When the gas-phase conversion of W(OH)Br4 to W(OH)2Br3 via protonolysis by H2O with release of HBr is calculated with ωB97X-D3(BJ), the interatomic distance R(W-O) of the newly created bond in the first product is 1.85 angstrom, the Mayer bond index for the W-O bond formed in the first product is 1.27, the net atomic charge of W in the first product by Hirshfeld partitioning is 0.59 e, the r(H–Br) for the bond formed in the second product is 1.42 angstrom and the Mayer bond order of the second product's new hydrogen–bromine bond is 0.99.
When F_O-doped rutile-type GeO2 (P42/mnm) at 2.08% O-site occupancy (1.5×10^21 cm^-3) (periodic neutral impurities, r2SCAN lattice of the undoped host) is calculated with DFT (r2SCAN) (remark: not checked against measurements), the average linear lattice expansion if the cell were free to relax is 0.442 %, the lattice strain Δc/c₀ at zero stress is 0.519 %, the lattice strain perpendicular to the c axis upon cell relaxation is 0.404 %, the ratio of linear lattice strain to dopant concentration, ε/N is 2.96 Å^3 and the calculated change in E_g due only to the lattice strain from the dopants is -0.187 eV.
When an O atom (bonded to H and C; donating an H bond to O) of intact adsorbed acetylacetone (enol) on bare diamond(100), with symmetric dimers (2×1) (coverage 0.99 per nm²) is calculated with r2SCAN ΔSCF on r2SCAN+rVV10 geometries (remark: at best metastable, as a reacted form is lower), the E_B(O 1s) (adsorbate-free surface E_vac = 0, calibrated to one experimental line) is 537.41 eV.
When an O atom (bonded to 2 In and 1 Ga; 2.81 Å from the defect) at an O vacancy with one H 2.8 Å away (charge -1; as H on metal; the missing O was bonded to 3 In; the metals nearest to the vacant site are In at 1.6 Å, In at 1.8 Å, In at 2.3 Å, In at 3.2 Å and Ga at 3.6 Å) in a-In–Ga–Zn–O with cation ratio In:Ga:Zn = 3:1:1 is calculated with DFT (r2SCAN) (remark: not checked against measurements; a learned potential made the glass; it may ionize in a larger cell; metals trap two of the electrons, and in HSE06 such forms are almost never as stable as charge +1; without the cell's charged background, about 0.2 eV higher per unit of positive charge; with the core hole its sign may differ), the initial-state O 1s binding energy relative to the average for oxygen in the defect-free film is 0.18 eV and the initial-state oxygen 1s core-electron binding energy minus that of the same atom without the defect is 0.14 eV.
We ran LC-ωPBE-D3(BJ)/SMD//B3LYP-D4 on Si–O bond cleavage in SiF3-OSiF3 (a cluster model of SiO2) by HF2⁻ in aqueous solution (3 additional explicit H₂O, etchant at 1 mol L⁻¹, associative reaction path) (remark: this method missed its lab check; rough, as its top isn't a saddle) and found that its effective activation Gibbs energy at 25 °C (maximum rise above the lowest preceding minimum, reactants included) is 29.6 kJ mol⁻¹ and its lg(k/s⁻¹) per bond from Eyring theory at 25 °C and c(etchant) = 1 mol/L is 7.6.
We ran r2SCAN on HSE06 geometries on vanadium (V, which isn't a vacancy) on Si's site next to interstitial C in 4H-SiC (space group P63mc) (4H polytype, charge +2, spin 1/2, on the quasi-cubic site of Si, about Cs symmetry, nucleus: V with 5 C at 1.78 to 2.13 Å and 3 Si at 2.47 to 2.56 Å, part of the defect and with the most spin) (remark: transition-metal guests' couplings missed their lab check; the orbital term is left out, and may be large) and found that its A_dip(⁵¹V) (A_∥ = A_iso + 2A_dip) is -30.4 MHz.
We ran PBE0-D3(BJ)/SMD//B3LYP-D4 with no outer waters on the aqueous conversion of [Ru(H2PO4)(OH)3(H2O)2] (octahedral, triplet, ligand bound by 1 phosphoryl O, protonated at phosphoryl O ×2) to [Ru(H2PO4)(OH)3(H2O)] (trigonal bipyramidal, singlet, ligand bound by 1 phosphoryl O, protonated at phosphoryl O ×2) (balanced by liquid water; ligand, in any protonation state: phosphate) (remark: not checked against measurements) and found that its standard Gibbs free energy change at 25 °C is 3.5 kJ mol⁻¹.
When Cu on Mg's site in MgO (space group Fm-3m) (net spin 2 μB at charge +1 and 1 μB at charge 0) is calculated with DD-r2SCAN (remark: such values missed their lab check), the luminescence band width at 0 K for capture of an electron by the defect with charge +1 is 0.78 eV and the spectral width of the emission at T = 0 K (h⁺ capture, initial q = 0) is 0.69 eV.
We ran PBEsol at r2SCAN's lattice on nitrogen substituting for oxygen next to gallium substituting for indium in bixbyite indium(III) oxide (charge +2, C1 symmetry, local vibrational mode: the 2nd highest of 2, mainly a stretch of Ga-N) (remark: its lab check passed, but had no case like this; may lie within the host's longitudinal optical band) and found that its harmonic vibrational frequency is 613 1/cm.
When oxygen substituting for phosphorus next to nitrogen substituting for phosphorus in zinc blende indium phosphide (charge -1, C1 but nearly Cs symmetry, local vibrational mode: the 3rd highest of 5) is calculated with DFT (r2SCAN), the harmonic vibrational frequency is 439 1/cm, the vibrational wavenumber in the harmonic approximation using a cell with 64 sites and a single k point is 434 1/cm and the harmonic vibrational frequency with ¹⁸O substituted for ¹⁶O at the defect O atom is 416 1/cm.
We ran G0W0@ωB97X-D3(BJ)//ωB97X-D3(BJ) on gaseous Hf(NEt2)2 (name: bis(diethylamido)hafnium) (remark: not checked against measurements) and found that its ionisation energy of occupied level 13, counted from the highest, degenerate levels grouped is 16.4 eV, its ionisation energy of occupied level 14, counted from the highest, degenerate levels grouped is 18.6 eV, its ionisation energy of occupied level 15, counted from the highest, degenerate levels grouped is 20.8 eV, its ionisation energy of occupied level 16, counted from the highest, degenerate levels grouped is 22.8 eV, its ionisation energy of occupied level 17, counted from the highest, degenerate levels grouped is 24.1 eV and its ionisation energy of occupied level 18, counted from the highest, degenerate levels grouped is 26.9 eV.
When the ligand transfer F* + AlCl(CH3)2 → CH3* + AlFCl(CH3), which hands CH3 to a top Sc atom (originally bonded to 5 F; already with 2 CH3 in place of as many F) on ScF3(100) at its fivefold site (1.62 nm² cell) is calculated with RPBE//r2SCAN+rVV10 (remark: not checked against measurements; other bonds change too; the product has a lower form), the reaction energy from the separated reactants to the separated products is 1.81 eV and the desorption energy of the gaseous reaction product is 0.90 eV.